formula; case; method; remark; result
clean Ru(0001) surface; "reaction [C4H10O3P]* + HfI4 → I* + [C4H10O3P]HfI3* at a full inhibitor layer of butylphosphonic acid (bound by BuPO3H2 → PC4H10O3* + ½ H2; 5.7 per nm²), less one molecule per cell,, lateral cell area 1.57 nm², under 10 Pa of gas"; transition-state theory on r2SCAN+rVV10; "not checked against measurements; from a constrained structure, not a true saddle; includes a rearrangement of the surface; the reference layer relaxed to a lower form; the top may be a constrained point on the way into the layer; with estimated vibrations"; "Arrhenius activation energy for reaction from the adsorbed state (250 °C) 1.44 eV; log10 of the first-order pre-exponential factor for reaction of the adsorbed species in s⁻¹ at 250 °C 13.4; log10(k/s⁻¹) from the adsorbed state at 250 °C -0.5; lg of the reactive collision probability at the surface at 250 °C -14.5"
an O vacancy near the interface of La-doped HfO2/SiO2 on Si(001); 0.2 Å into the amorphous HfO2 from interface 2, the first interface of SiO2 with HfO2, total charge +1, reaction: H in the O vacancy → the vacancy + H on a nearby anion; HISS + transition-state theory with a kT/h prefactor; "one path at one site in one model; not checked against measurements"; "base-10 logarithm of the zero-point-corrected forward rate in s⁻¹ at 125 °C -10.5; base-10 logarithm of the zero-point-corrected forward rate in s⁻¹ at 400 °C -0.7"
N at the Σ5 (001) twist grain boundary in fcc Cu; one impurity atom per 0.64 nm²; r2SCAN; this method missed its lab check; solute binding energy at the most stable site relative to an interstitial site in bulk Cu, negative if bound -0.64 eV
diamond cubic silicon; vanadium in an interstitial position, charge 0, spin 5/2, about Td symmetry, nucleus: Si with 4 Si at 2.31 to 2.41 Å and 1 V at 2.49 Å, 2.49 Å from the atom with the most spin, mean of 4 alike; HSE06; the ground state is unsure; "N↑ − N↓ in the atom's Voronoi cell 0.166 electrons; integrated s spin density inside the atomic PAW sphere -0.003 electrons; p-projected spin magnetization within the atom's PAW sphere 0.031 electrons; d-orbital spin population in the atom's PAW sphere 0.013 electrons"
reaction Ta(CH3NCH2)(N(CH3)2)* → Ta(N(CH3)2)* + CH3NCH2* on N-terminated ε-TaN(10-11); -; RPBE//rev-vdW-DF2; this method puts whole depositions too far uphill; reaction energy E_rxn, non-interacting separate adsorbates -0.30 eV
the gas-phase dissociative electron attachment e⁻ + SiBrI → SiI⁻ + Br; -; ωB97M-V//ωB97X-D3(BJ); not checked against measurements; E_th (thermochemical, 0 K) 2.20 eV
hydrogen-occupied oxygen vacancy (one H) in a-In-Ga-Zn-O, metal atomic ratio In:Ga:Zn = 1:3:6; -; r2SCAN; "a learned potential made the glass; not checked against measurements"; "site-to-site standard deviation of the H incorporation energy into the vacancy from H2 gas, per H, q = 0 (empty) and q = +1 (filled), E_F at the CBM 0.26 eV; site-to-site standard deviation of the H incorporation energy into the vacancy from H2 gas, per H, q = +2 (empty) and q = +1 (filled), E_F at the CBM 0.43 eV"
tetragonal (P42/nmc) HfO2 with Al on 6.25% of the cation sites, Ti on 3.12% of the cation sites and compensating vacancies on 1.56% of the O sites; stress-free, one quasi-random Hf29Al2TiO63 cell; PBEsol; "not checked against measurements; the tetragonal cell is distorted, and is tetragonal only on average"; "min(a_pc, b_pc, c_pc) 5.034 Å; b_pc (a_pc ≤ b_pc ≤ c_pc) 5.045 Å; maximum pseudocubic lattice parameter 5.163 Å"
amorphous TiO2 with 4.1 OH per nm²; reaction O-H* + HfCp2Cl2 → O-Hf(C5H5)2Cl* + HCl (HfCp2Cl2 = dichlorobis(cyclopentadienyl)hafnium), 1.46 nm² cell; rev-vdW-DF2//r2SCAN+rVV10; "r2SCAN+rVV10 missed its lab check on barriers; a lower path may exist; one patch of a glass that a learned potential made; the saddle covers only part of the step"; "reaction barrier from the adsorbed state 0.63 eV; E_TS relative to the separated reactants -0.55 eV"
formation of SiI* and dmap* from SiIOCH(CH2N(CH3)2)(CH3)* on the Si-terminated (111) facet of NiSi2; dmap: 1-dimethylamino-2-propoxide; RPBE//rev-vdW-DF2; -; transition-state energy relative to the adsorbed reactant 0.25 eV
wurtzite GaN with Mg on 4.17% of the cation sites and Zr on 4.17% of the cation sites; stress-free, one quasi-random Ga44Mg2Zr2N48 cell; r2SCAN; not checked against measurements; "lattice parameter a 3.209 Å; c-axis lattice constant 5.200 Å"
stepped Mo(110) with a single Mo adatom and a close-packed step having Sb at every second edge position; -; transition-state theory on r2SCAN+rVV10; "this method missed its lab check on barriers; the adatom is metastable, as it's lower once it enters or rearranges the surface; the slab's magnetism may be an artefact; the added element's arrangement is assumed"; "per-path rate constant for adatom hopping on the terrace at 25 °C 130 s⁻¹; per-path rate constant for adatom hopping on the terrace at 100 °C 14000 s⁻¹; per-path rate constant for adatom hopping on the terrace at 250 °C 3.1e+06 s⁻¹; per-path rate constant for adatom hopping on the terrace at 400 °C 6.1e+07 s⁻¹"